Al₂Ga₂Sb₂SeSn (Fmm2, orthorhombic) by r2SCAN+rVV10 -> change of the mean refractive index with pressure -26.54 10⁻³ per GPa, largest stress-optic coefficient 29.7 per TPa, largest acousto-optic figure of merit for longitudinal sound 63.50 10⁻¹⁵ s³/kg, largest Brillouin figure n⁷p²/ρv 1318.2 10⁻⁹ m² s/kg
SrYScTe4 (Pnma) by r2SCAN+rVV10 -> change of the mean refractive index with pressure 26.02 10⁻³ per GPa, largest stress-optic coefficient 20.47 per TPa, largest acousto-optic figure of merit for longitudinal sound 49.45 10⁻¹⁵ s³/kg, largest Brillouin figure n⁷p²/ρv 1171.3 10⁻⁹ m² s/kg
γ-Ca2SiO4 (Pnma) by r2SCAN+rVV10 -> change of the mean refractive index with pressure 2.23 10⁻³ per GPa, largest stress-optic coefficient 3.28 per TPa, largest acousto-optic figure of merit for longitudinal sound 0.50 10⁻¹⁵ s³/kg, largest Brillouin figure n⁷p²/ρv 40.1 10⁻⁹ m² s/kg